DFT results

In3BiSe in P21/m, (100) surface, 13.0 Å film
functional: DFT (PBEsol)
average nearest-neighbour interatomic distance: 2.889 Å
slab thickness between the outermost nuclei: 12.99 Å
shortest nearest-neighbor distance: 2.674 Å

Ti6Ir5 in No. 65, (010) surface, 19.0-Å-thick slab
functional: r2SCAN meta-GGA
average nearest-neighbour interatomic distance: 2.594 Å
slab thickness between the outermost nuclei: 17.22 Å
shortest nearest-neighbor distance: 2.449 Å